Simulation summary

Crystal & Symmetry & System & Functional & Result \\
\hline
BaTaO3 & Cmmm, #65 & at the lattice parameters of SrTaO3 & PBEsol & density of states within about 0.4 eV of the Fermi energy 0.215 states/eV per atom \\
Ta2CrMnCo2 & C2/m & - & PBEsol+SOC & density of states within about 0.4 eV of the Fermi energy 1.226 states/eV per atom; maximum local spin moment 0.529 μ_B; maximum absolute m_orb over all atomic sites 0.012 μ_B; ΔH_mix relative to Ta2CrMn3 (R-3m) and Ta2CrCo3 (R-3m) -5.209 meV per atom \\